First-principles data

regular Ga-O bond near the a-Al₂O₃/a-In₃GaZn₂O₈ interface (0.4 Å into the amorphous Al2O3 from interface 1, total charge 0, reaction: Ga-O + NH3 → Ga-NH2 + H-O) was studied in HISS (remark: one path at one site in one model; a doubtful saddle; no saddle lies above both ends; not checked against measurements), where its activation energy of the forward reaction equals 1.60 eV.
regular Hf-O bond near the a-HfO₂/a-InGaZn₄O₇ interface (1.7 Å into the amorphous HfO2 from interface 2, total charge 0, reaction: Hf-O + H2 → Hf-H + H-O) was studied in r2SCAN+rVV10 (remark: one path at one site in one model; not checked against measurements), where its activation energy of the forward reaction equals 0.31 eV, its energy of the transition state relative to the final state equals 0.57 eV and its reaction energy (negative = exothermic) equals -0.26 eV.
an N dangling bond (backed by two Si) near the interface of Si₃N₄ on the polar faces of GaN (3.3 Å into the amorphous Si3N4 from interface 2, the N face, (000-1), of GaN against Si3N4, total charge 0, reaction: N• + H2 → N-H + H) was studied in HSE (remark: one path at one site in one model; the released atom ends up bonded, not free; more than one step, with one saddle converged; not checked against measurements), where its activation energy of the forward reaction equals 0.38 eV.
Within HSE, vacant O site near the boundary between Al₂O₃ and Al₀.₂₅Ga₀.₇₅N(0001) (0.8 Å into the amorphous Al2O3 from interface 1, the Ga face, (0001), of Al0.25Ga0.75N against Al2O3, total charge 0, reaction: the O vacancy + H2 → 2 H on its cations) (remark: one path at one site in one model; an end point may not be fully relaxed; more than one step, with one saddle converged; not checked against measurements) is found to have an activation energy of the forward reaction of 0.68 eV.
Within HSE, a threefold-coordinated C atom (Si_3≡C•) near the interface of SiO₂ on polar 4H-SiC faces (0.8 Å into the 4H-SiC from interface 2, the C face, (000-1), of 4H-SiC against SiO2, total charge +1, reaction: among the atoms of C-H + H in a bond of the channel, a step that breaks C-H and Si-H and forms C-H and C-Si) (remark: one path at one site in one model; a more direct path may be much lower; the reactants have a lower arrangement; this method missed its lab check) is found to have an activation energy of the forward reaction of 0.70 eV.
regular Si-Si bond near the Si₄O₅N₂/Si(001) interface (0.1 Å into the amorphous Si4O5N2 from interface 2, total charge 0, reaction: among the atoms of Si-Si + H2O, a step that breaks Si-Si and O-H and forms Si-H, Si-O and Si-H) was studied in RPBE (remark: one path at one site in one model; a more direct path may be much lower; not checked against measurements), where its activation energy of the forward reaction equals 1.88 eV and its energy of the transition state relative to the final state equals 0.59 eV.
a regular Si-Si bond near the interface of SiO2 on Si0.75Ge0.25(001) strained to Si (1.6 Å into the Si0.75Ge0.25 from interface 1, total charge 0, reaction: Si-Si + NH3 → Si-NH2 + H-Si) was studied in r²SCAN (remark: one path at one site in one model; the start differs between HSE06 and r2SCAN; not checked against measurements), where its activation energy of the forward reaction equals 2.39 eV and its reaction energy (negative = exothermic) equals 0.69 eV.
a regular Ga-O bond near the interface of amorphous SiO2 on β-Ga2O3(-201) (0.0 Å into the β-Ga2O3 from interface 1, total charge 0, reaction: Ga-O + H2 → Ga-H + H-O) was studied in r2SCAN+rVV10 (remark: one path at one site in one model; the bonds that change differ from those named; not checked against measurements), where its activation energy of the forward reaction equals 0.05 eV, its energy of the transition state relative to the final state equals 0.99 eV and its reaction energy (negative = exothermic) equals -0.93 eV.
Within RPBE, regular In-O bond near the a-SiO₂/a-InGaZnO₄ interface (1.8 Å into the amorphous InGaZnO4 from interface 1, total charge 0, reaction: In-O + H2 → In-H + H-O) (remark: one path at one site in one model; not checked against measurements) is found to have an activation energy of the forward reaction of 0.28 eV, an energy of the transition state relative to the final state of 0.05 eV and a reaction energy (negative = exothermic) of 0.23 eV.
Within RPBE, a Si dangling bond (backed by two Si and one O) near the interface of HfO2/SiO2 on Si(001) (0.6 Å into the Si from interface 1, the upper (001) face of Si against SiO2, total charge 0, reaction: Si• + H2S → Si-SH + H) (remark: one path at one site in one model; the released atom ends up bonded, not free; more than one step, with one saddle converged; not checked against measurements) is found to have an activation energy of the forward reaction of 0.19 eV and an energy of the transition state relative to the final state of 1.15 eV.
Within HSE, oxygen vacancy near the a-ZrO₂/a-SiO₂ interface (1.2 Å into the amorphous ZrO2 from interface 1, total charge 0, reaction: the O vacancy + H2 → 2 H on its cations) (remark: one path at one site in one model; the bonds that change differ from those named; the H2 is bound to the site; may include a change elsewhere in the stack; not checked against measurements) is found to have an activation energy of the forward reaction of 0.12 eV, an energy of the transition state relative to the final state of 1.62 eV and a reaction energy (negative = exothermic) of -1.50 eV.
a threefold-coordinated Ge atom with one dangling bond and three Ge neighbours, near the interface between SiO₂ and Ge(001) (1.1 Å into the Ge from interface 2, total charge 0, reaction: Ge• + H2 → Ge-H + H) was studied in RPBE (remark: one path at one site in one model; a doubtful saddle; no saddle lies above both ends; not checked against measurements), where its activation energy of the forward reaction equals 1.81 eV.
a regular In-O bond near the interface of amorphous Al2O3 on amorphous InGaZnO4 (3.3 Å into the amorphous InGaZnO4 from interface 2, total charge 0, reaction: In-O + H2 → In-H + H-O) was studied in r2SCAN+rVV10 (remark: one path at one site in one model; may include a change elsewhere in the stack; not checked against measurements), where its activation energy of the forward reaction equals 1.00 eV.
a threefold-coordinated Ge atom with one dangling bond and three Ge neighbours, near the interface between Al₂O₃ and Ge(001) (0.7 Å into the Ge from interface 1, the upper (001) face of Ge against Al2O3, total charge 0, reaction: Ge-H → bare Ge + H in a nearby bond) was studied in HISS (remark: one path at one site in one model; the bonds that change differ from those named; may include a change elsewhere in the stack; more than one step, with one saddle converged; not checked against measurements), where its activation energy of the forward reaction equals 1.62 eV and its energy of the transition state relative to the final state equals 0.52 eV.
a near-interface As dangling bond back-bonded to one Al, one Ga and one In in Al₂O₃/As-terminated In₀.₅Ga₀.₅As(001) (1.1 Å into the In0.5Ga0.5As from interface 1, the upper As-terminated (001) face of In0.5Ga0.5As against Al2O3, total charge 0, reaction: among the atoms of As• + H2O, a step that breaks O-H and forms As-H) was studied in HISS (remark: one path at one site in one model; a more direct path may be much lower; may include a change elsewhere in the stack; not checked against measurements), where its activation energy of the forward reaction equals 0.49 eV.
oxygen vacancy near the a-Al₂O₃/a-InGa₃Zn₂O₈ interface (5.1 Å into the amorphous Al2O3 from interface 2, total charge 0, reaction: the O vacancy + H2 → 2 H on its cations) was studied in HSE (remark: one path at one site in one model; the reactants have a lower arrangement; not checked against measurements), where its activation energy of the forward reaction equals 0.81 eV and its reaction energy (negative = exothermic) equals -1.01 eV.
an O vacancy near the SiO₂/Si(001) interface (model 2) (0.3 Å into the amorphous SiO2 from interface 1, total charge 0, reaction: Si-Si + H2O → Si-OH + H-Si) was studied in RPBE (remark: one path at one site in one model; the bonds that change differ from those named; not checked against measurements), where its activation energy of the forward reaction equals 0.27 eV, its energy of the transition state relative to the final state equals 1.62 eV and its reaction energy (negative = exothermic) equals -1.36 eV.
Within HSE, an undercoordinated Ge site (one dangling bond, three bonds to Ge) near the interface of a nitrided GeO₂ film with its Ge(001) substrate (0.9 Å into the Ge from interface 2, total charge 0, reaction: Ge• + H2 → Ge-H + H) (remark: one path at one site in one model; the released atom ends up bonded, not free; not checked against measurements) is found to have an activation energy of the forward reaction of 1.64 eV, an energy of the transition state relative to the final state of 0.79 eV and a reaction energy (negative = exothermic) of 0.85 eV.
Within HSE, a regular Hf-O bond near the interface of amorphous HfO2 on amorphous In2O3 (1.5 Å into the amorphous HfO2 from interface 2, total charge 0, reaction: Hf-O + H2O → Hf-OH + H-O) (remark: one path at one site in one model; the bonds that change differ from those named; not checked against measurements) is found to have an activation energy of the forward reaction of 0.86 eV, an energy of the transition state relative to the final state of 0.30 eV and a reaction energy (negative = exothermic) of 0.56 eV.
Within r2SCAN+rVV10, a Si dangling bond (backed by three Si, a centre of the Pb family) near the interface of (001) silicon with a Si₂N₂O overlayer (0.8 Å into the Si from interface 1, total charge 0, reaction: Si• + H2 → Si-H + H) (remark: one path at one site in one model; the released atom ends up bonded, not free; an end point may not be fully relaxed; more than one step, with one saddle converged; the path dips below its start; the same calculation in HSE06 missed its lab check) is found to have an activation energy of the forward reaction of 0.94 eV.
an N dangling bond (backed by two Si) near the interface of Si₃N₄ on Si(001) (1.6 Å into the amorphous Si3N4 from interface 2, total charge +1, reaction: N-H → bare N + H in a nearby bond) was studied in HISS (remark: one path at one site in one model; a carrier stays in the bands, so the reacting atoms have another charge; not checked against measurements), where its activation energy of the forward reaction equals 3.58 eV.
Within r²SCAN, an O vacancy near the interface of amorphous HfO2 on amorphous InGaZnO4 (2.6 Å into the amorphous InGaZnO4 from interface 2, total charge +2, reaction: H in the O vacancy + H on a nearby anion → the vacancy + H2) (remark: one path at one site in one model; the H2 is bound to the site; a doubtful saddle; no saddle lies above both ends; not checked against measurements) is found to have an activation energy of the forward reaction of 1.62 eV.
an O vacancy near the o-Hf₀.₅Zr₀.₅O₂(100)/a-SiO₂ interface (5.0 Å into the amorphous SiO2 from interface 1, total charge 0, reaction: Si-Si + H2 → Si-H + H-Si) was studied in r2SCAN+rVV10 (remark: one path at one site in one model; may include a change elsewhere in the stack; not checked against measurements), where its activation energy of the forward reaction equals 1.99 eV, its energy of the transition state relative to the final state equals 2.85 eV and its reaction energy (negative = exothermic) equals -0.86 eV.
regular In-O bond near the a-HfO₂/a-In₃GaZn₂O₈ interface (2.3 Å into the amorphous In3GaZn2O8 from interface 1, total charge 0, reaction: In-O + H2 → In-H + H-O) was studied in r2SCAN+rVV10 (remark: one path at one site in one model; the bonds that change differ from those named; not checked against measurements), where its activation energy of the forward reaction equals 1.09 eV, its energy of the transition state relative to the final state equals 0.41 eV and its reaction energy (negative = exothermic) equals 0.68 eV.
oxygen vacancy near the a-ZrO₂/a-Al₂O₃ interface (0.1 Å into the amorphous Al2O3 from interface 1, total charge +2, reaction: H in the O vacancy + H on a nearby anion → the vacancy + H2) was studied in HSE (remark: one path at one site in one model; not checked against measurements), where its activation energy of the forward reaction equals 1.24 eV, its energy of the transition state relative to the final state equals 0.34 eV and its reaction energy (negative = exothermic) equals 0.90 eV.
Within HISS, vacant N site near the boundary between Al₂O₃ and GaN(0001) (4.1 Å into the GaN from interface 1, the Ga face, (0001), of GaN against Al2O3, total charge +1, reaction: the N vacancy + H2 → 2 H on its cations) (remark: one path at one site in one model; the H2 is bound to the site; not checked against measurements) is found to have an activation energy of the forward reaction of 0.11 eV, an energy of the transition state relative to the final state of 2.19 eV and a reaction energy (negative = exothermic) of -2.07 eV.
DB_Si (Ge2O back-bond configuration) near the Si₀.₇₅Ge₀.₂₅(001)/SiO₂/HfO₂ interface (Si₀.₇₅Ge₀.₂₅ at the in-plane lattice constant of Si) (0.4 Å into the Si0.75Ge0.25 from interface 4, the lower (001) face of Si0.75Ge0.25 against SiO2, total charge 0, reaction: Si• + HCl → Si-Cl + H) was studied in HISS (remark: one path at one site in one model; the released atom ends up bonded, not free; not checked against measurements), where its activation energy of the forward reaction equals 1.00 eV.
Within r²SCAN, a regular O atom near the interface between a-Al₂O₃ and the bixbyite-structure In₂O₃(001) beneath it (0.1 Å into the amorphous Al2O3 from interface 1, total charge +1, reaction: O-H → H on another O, sought towards the channel's middle) (remark: one path at one site in one model; not checked against measurements) is found to have an activation energy of the forward reaction of 0.02 eV, an energy of the transition state relative to the final state of 0.69 eV and a reaction energy (negative = exothermic) of -0.66 eV.
an N dangling bond (backed by three Ga) near the interface of SiO₂ on the polar faces of GaN (0.8 Å into the GaN from interface 2, the N face, (000-1), of GaN against SiO2, total charge 0, reaction: N• + H2 → N-H + H) was studied in r2SCAN+rVV10 (remark: one path at one site in one model; a higher saddle may be missing; not checked against measurements), where its activation energy of the forward reaction equals 0.60 eV and its energy of the transition state relative to the final state equals 0.95 eV.
Within RPBE, a regular Al-O bond near the interface of amorphous Al2O3 on β-Ga2O3(-201) (1.7 Å into the amorphous Al2O3 from interface 1, total charge 0, reaction: among the atoms of Al-O + H2, a step that breaks Al-O and forms Al-H) (remark: one path at one site in one model; a more direct path may be much lower; an end point may not be fully relaxed; the path dips below its start; not checked against measurements) is found to have an activation energy of the forward reaction of 0.28 eV.
oxygen vacancy near the a-HfO₂/a-SiO₂ interface (0.8 Å into the amorphous SiO2 from interface 1, total charge 0, reaction: the O vacancy + H2 → 2 H on its cations) was studied in RPBE (remark: one path at one site in one model; the bonds that change differ from those named; may include a change elsewhere in the stack; not checked against measurements), where its activation energy of the forward reaction equals 2.73 eV, its energy of the transition state relative to the final state equals 2.02 eV and its reaction energy (negative = exothermic) equals 0.71 eV.
Within r²SCAN, a Si dangling bond (backed by two Si and one O) near the interface of HfO2 on Si(001) (0.4 Å into the Si from interface 1, the upper (001) face of Si against HfO2, total charge 0, reaction: Si• + H2O → Si-OH + H) (remark: one path at one site in one model; the released atom ends up bonded, not free; not checked against measurements) is found to have an activation energy of the forward reaction of 1.32 eV, an energy of the transition state relative to the final state of 1.65 eV and a reaction energy (negative = exothermic) of -0.33 eV.